First-principles data

Within LDA, Ruddlesden-Popper Sr5Ti4O13 with 2 Pb for Sr in 2 formula units (lowest arrangement found, stress-free, space group P-1, the ideal Ruddlesden-Popper cell's axes a ≤ b, single domain at 0 K and fixed strain) (remark: the same calculation in r2SCAN+rVV10 missed its lab check; functionals disagree over twofold along one direction) is found to have a lowest principal static k-value of 88.9, an intermediate principal static dielectric constant of 155 and a static dielectric constant κ along the highest-permittivity principal axis of 245.
Within LDA, rutile TiO2 with 1 Zn for Ti and 2 Sb for Ti in 16 formula units (lowest arrangement found, stress-free, space group Fmm2, the ideal rutile cell's axes a ≤ b, single domain at 0 K and fixed strain) (remark: the same calculation in r2SCAN+rVV10 missed its lab check; the rutile cell can't hold a distortion that may lower it; a very soft mode makes the permittivity uncertain along one axis; functionals disagree on whether it's polar; undoped rutile TiO2 comes out much too soft) is found to have a lowest principal static k-value of 463, an intermediate principal static dielectric constant of 520 and a static dielectric constant κ along the highest-permittivity principal axis of 940.
Pb-alloyed RP Sr4Ti3O10 (2 Sr → Pb per 2 f.u.) (minimum-energy arrangement found, unstressed, SG P1, Ruddlesden-Popper parent axes a ≤ b, single domain, T = 0 K, fixed strain) was studied in PBEsol (remark: the same calculation in r2SCAN+rVV10 missed its lab check; a very soft mode makes the permittivity uncertain along one axis; functionals disagree on whether it's polar; the cell is polar, so this may be a frozen ferroelectric's response), where its lowest principal static k-value equals 83.9, its intermediate principal static dielectric constant equals 262 and its static dielectric constant κ along the highest-permittivity principal axis equals 411.
Within LDA, anatase TiO2 co-doped with 3 V and 1 Li on Ti sites per 16 formula units (lowest-energy configuration found, relaxed to zero stress, space group P1, parent anatase axes with a ≤ b, single domain at 0 K and constant strain) (remark: the same calculation in r2SCAN+rVV10 missed its lab check; the cell is polar, so this may be a frozen ferroelectric's response) is found to have a lowest principal static k-value of 24.5, an intermediate principal static dielectric constant of 57.5 and a static dielectric constant κ along the highest-permittivity principal axis of 74.2.
Within LDA, a perovskite BaTiO3 supercell of 8 formula units with 1 Ti replaced by Sc and 1 H added interstitially (lowest-energy config. found, stress = 0, SG P1, pseudocubic a ≤ b ≤ c, single domain, 0 K, const. strain) (remark: the same calculation in r2SCAN+rVV10 missed its lab check; functionals disagree over twofold along one direction; the cell is polar, so this may be a frozen ferroelectric's response) is found to have a lowest principal static k-value of 35.3, an intermediate principal static dielectric constant of 57.9 and a static dielectric constant κ along the highest-permittivity principal axis of 145.
Within PBEsol, TiO2:Zn,W (rutile, 1 Zn_Ti + 1 W_Ti in 16 f.u.) (lowest-energy arrangement found, fully relaxed cell, space group Fmm2, ideal rutile cell axes a ≤ b, monodomain at 0 K, strain held fixed) (remark: the same calculation in r2SCAN+rVV10 missed its lab check; a very soft mode makes the permittivity uncertain along one axis; functionals disagree over twofold along one direction; the cell is polar, so this may be a frozen ferroelectric's response; its symmetry isn't settled; undoped rutile TiO2 comes out much too soft) is found to have a lowest principal static k-value of 453, an intermediate principal static dielectric constant of 630 and a lower bound on the highest principal static permittivity of 1500.
Within LDA, perovskite-type BaTiO3 in which neodymium replaces 2 of the barium atoms and aluminum replaces 2 of the titanium atoms in 8 formula units (one SQS model, zero stress, Cm phase, pseudocubic setting a ≤ b ≤ c, monodomain state at 0 K, mechanically clamped) (remark: the same calculation in r2SCAN+rVV10 missed its lab check; a very soft mode makes the permittivity uncertain along one axis; the cell is polar, so this may be a frozen ferroelectric's response) is found to have a lowest principal static k-value of 69.3, an intermediate principal static dielectric constant of 91.6 and a static dielectric constant κ along the highest-permittivity principal axis of 510.
(Mg, W) co-doped SrHfO3 perovskite (1 Mg and 1 W on Hf sites per 8 f.u.) (lowest-energy configuration located, stress-free, space-group symmetry P-1, apc ≤ bpc ≤ cpc, clamped single domain at 0 K) was studied in PBEsol (remark: the same calculation in r2SCAN+rVV10 missed its lab check), where its lowest principal static k-value equals 29.8, its intermediate principal static dielectric constant equals 37.7 and its static dielectric constant κ along the highest-permittivity principal axis equals 46.6.
perovskite SrZrO3 with 1 Mg for Zr and 1 O vacancy in 8 formula units (lowest arrangement found, stress-free, space group P1, pseudocubic axes a ≤ b ≤ c, single domain at 0 K and fixed strain) was studied in LDA (remark: the same calculation in r2SCAN+rVV10 missed its lab check), where its lowest principal static k-value equals 24.0, its intermediate principal static dielectric constant equals 27.2 and its static dielectric constant κ along the highest-permittivity principal axis equals 32.3.